Calculated properties

crystal & system & method & remark & total cross section for ionization by electron impact at 10 eV [Å²] & total cross section for ionization by electron impact at 12 eV [Å²] & total cross section for ionization by electron impact at 15 eV [Å²] & total cross section for ionization by electron impact at 20 eV [Å²] & total cross section for ionization by electron impact at 30 eV [Å²] & total cross section for ionization by electron impact at 50 eV [Å²] \\
\hline
gaseous Zn(SH)2 & name: bis(sulfanyl)zinc & binary-encounter-Bethe (BEB) theory on G0W0 levels//ωB97X-D3(BJ) & not checked against measurements & 0.0203 & 0.843 & 2.53 & 5.15 & 8.57 & 11.0 \\
gaseous cod & name: 1,5-cyclooctadiene & binary-encounter-Bethe (BEB) theory on G0W0 levels//ωB97X-D3(BJ) & not checked against measurements & 0.251 & 1.03 & 3.23 & 7.95 & 14.8 & 20.3 \\
gaseous BCl2(hmds) & name: (bis(trimethylsilyl)amino)dichloroborane & binary-encounter-Bethe (BEB) theory on G0W0 levels//ωB97X-D3(BJ) & not checked against measurements & 0.0313 & 0.789 & 4.53 & 13.4 & 25.5 & 34.8 \\
gaseous Y(OH)(OiPr)2 & name: hydroxodiisopropoxoyttrium & binary-encounter-Bethe (BEB) theory on G0W0 levels//ωB97X-D3(BJ) & not checked against measurements & 0.114 & 1.11 & 3.95 & 10.2 & 18.9 & 26.5 \\
gaseous ZnMe2(py) & name: dimethyl(pyridine)zinc & binary-encounter-Bethe (BEB) theory on G0W0 levels//ωB97X-D3(BJ) & not checked against measurements & 0.320 & 1.22 & 3.60 & 8.13 & 15.0 & 20.9 \\
gaseous Ni(MeCp)H & name: hydrido(methylcyclopentadienyl)nickel & binary-encounter-Bethe (BEB) theory on G0W0 levels//ωB97X-D3(BJ) & not checked against measurements & 0.373 & 1.23 & 2.98 & 6.58 & 12.0 & 16.7 \\
gaseous SiF(NH2) & name: amidofluorosilicon & binary-encounter-Bethe (BEB) theory on G0W0 levels//ωB97X-D3(BJ) & not checked against measurements & 0.0256 & 0.417 & 1.12 & 2.50 & 4.62 & 6.43 \\
gaseous LaOF & name: fluorooxolanthanum & binary-encounter-Bethe (BEB) theory on G0W0 levels//ωB97X-D3(BJ) & not checked against measurements & 0.316 & 1.03 & 2.31 & 4.09 & 6.46 & 8.78 \\
gaseous SiF3(Me-amd) & name: (N,N'-dimethylacetamidinato)trifluorosilane & binary-encounter-Bethe (BEB) theory on G0W0 levels//ωB97X-D3(BJ) & not checked against measurements & 0.104 & 0.387 & 1.27 & 4.92 & 11.4 & 17.6 \\
gaseous AsH2(OtBu) & name: (tert-butoxy)arsine & binary-encounter-Bethe (BEB) theory on G0W0 levels//ωB97X-D3(BJ) & not checked against measurements & 0.0166 & 0.580 & 2.35 & 6.44 & 12.4 & 17.1 \\
gaseous Ga(OEt) & name: ethoxogallium & binary-encounter-Bethe (BEB) theory on G0W0 levels//ωB97X-D3(BJ) & not checked against measurements & 0.104 & 0.677 & 1.81 & 4.15 & 7.45 & 10.3 \\
gaseous Pd(NH2)(acac) & name: (acetylacetonato)(amido)palladium & binary-encounter-Bethe (BEB) theory on G0W0 levels//ωB97X-D3(BJ) & not checked against measurements & 0.486 & 1.77 & 4.24 & 9.54 & 17.2 & 23.8 \\